Computed values

Within PBEsol, orthorhombic Cu2TlKBr4 (space group I222) is found to have a mean electronic dielectric constant ε∞ of 4.432 and a long-wavelength refractive index n∞ averaged over polarisation directions of 2.105.
Within PBEsol, CuAgV2O6 (space group R3) (remark: doubtful) is found to have a mean electronic dielectric constant ε∞ of 13.58 and a long-wavelength refractive index n∞ averaged over polarisation directions of 3.686.